{"formula": "tin(100)–1L molybdenum diselenide interface", "xc": "r²SCAN+rVV10", "unrelaxed work of separation W_sep [J m⁻²]": 0.412, "interfacial separation d_int [Å]": 3.303, "contact work function [eV]": 4.213, "E_vac(with sheet) − E_vac(without sheet) [eV]": 0.302}